First-principles data

Q: What does HSE06 give for tetragonal AgPd11Cu4B2 (No. 123) (middle pair)?
A: The density of states N(E) averaged over approximately EF ± 0.4 eV is 0.273 states/eV per atom.

Q: What does r2SCAN give for a trigonal GaBAs2(11-20) slab (No. 156) (11.0-Å-thick slab)?
A: The E_vac − E_VBM is 4.75 eV.

Q: What does r2SCAN give for the neutral Re self-interstitial (Re_i) in trigonal MgAcReO6 (No. 149) (27 atoms per supercell, pure elements as reference)?
A: The formation enthalpy is 1.53 eV.

Task: estimate the r2SCAN result for a neutral Sr-site vacancy (V_Sr) in monoclinic SrAuO2 (No. 12) (24 atoms per supercell, pure elements as reference).
Answer: formation enthalpy 8.14 eV

Task: estimate the rVV10 result for monoclinic Sc4SeS3Te2 (No. 8) (remark: doubtful: the gap is so narrow that the bands may be inverted).
Answer: orientationally averaged effective hole mass (harmonic average) 0.454 m₀

Task: estimate the r2SCAN result for tetragonal Au5Cu4Ge (No. 123).
Answer: density of states N(E) averaged over approximately EF ± 0.2 eV 0.291 states/eV per atom, second-order elastic constant C11 142.8 GPa, second-order elastic constant C12 128.5 GPa, second-order elastic constant C13 141.6 GPa, second-order elastic constant C33 129.8 GPa and second-order elastic constant C44 22.91 GPa

Task: estimate the HSE06 result for trigonal Sr3SeTe2 (No. 164).
Answer: length of lattice vector a 4.628 Å, c lattice constant 11.38 Å, mass density 4.697 g/cc, mean nearest-neighbour (NN) spacing 3.256 Å and mean Te–neighbor distance (6 nearest neighbors) 3.320 Å

Task: estimate the SevenNet-0 (machine-learned potential) result for the (010) surface of SrCuInS3 (P21/m) (7.8 Å film).
Answer: surface energy σ 0.33 J m⁻²

Q: What does PBEsol give for a Cu-on-Pt substitution (Cu_Pt) in tetragonal SrPt2GaAl (No. 119) (site fraction 1/10)?
A: The density of states N(E) averaged over approximately EF ± 0.4 eV is 0.468 states/eV per atom.

Task: estimate the mBEEF result for cubic Hf2MnIr (No. 225).
Answer: density of states N(E) averaged over approximately EF ± 0.4 eV 0.300 states/eV per atom

Q: What does PBEsol give for a Gd-on-U substitution (Gd_U) in cubic Cs2UBr6 (cesium hexabromouranate(IV)) (No. 225) (site fraction 1/4)?
A: The net μ_spin per cell is 12 μ_B and the maximum spin magnetic moment on a single atom is 6.888 μ_B.

Q: What does HSE06 give for a trigonal WTi2SiC4(11-20) slab (No. 156) (8.1-Å-thick slab)?
A: The calculated band-gap energy is 0.00 eV.

Task: estimate the PBEsol result for the (10-10) surface of CdZn2S3 (P31m) (11.7 Å film).
Answer: calculated lowest direct bandgap 2.059 eV

Q: What does HSE06 give for an α-Sr2VO4(100) slab (7.6-Å-thick slab)?
A: The net magnetization is 0.14 Bohr magnetons per atom.

Q: What does r2SCAN give for a Sc-on-Zr substitution (Sc_Zr) in monoclinic Tl2PbZrSe4 (No. 15) (site fraction 1/4)?
A: The calculated maximum bandgap in the neighbourhood of the Fermi energy is 0.976 eV and the calculated ε(lowest unoccupied) − ε(highest occupied) is 0.000 eV.

Q: What does HSE06 give for orthorhombic BaSrSi (No. 62)?
A: The length of lattice vector a is 8.591 Å, the cell length b is 5.251 Å, the c lattice constant is 9.622 Å, the mass density is 3.872 g/cc, the mean nearest-neighbour (NN) spacing is 3.288 Å and the shortest interatomic contact is 3.240 Å.